Computed values

PBE+U run on β-MgMoO4 (C2/m) finished: E_f = -2.4 eV atom⁻¹; vs lab value: formation enthalpy = -341.2 kcal/mol, or -2.466 eV/atom (298 K, EMF)
vdW-DF3-opt2 run on Rb2ZrF6 (P-3m1) finished: E_f = -3.6 eV atom⁻¹